Crystal	Space group	Method	Field gradient Vzz (Cs) [×10²¹ V/m²]	Field gradient's asymmetry (Cs)	Quadrupole coupling size (Cs) [MHz]	Highest NQR line (Cs) [MHz]	Field gradient Vzz (Tl) [×10²¹ V/m²]	Field gradient's asymmetry (Tl)
CsTlSnCl4	I4mm	r2SCAN+rVV10	-3.35	0.00	0.278	0.060	-20.7	0.00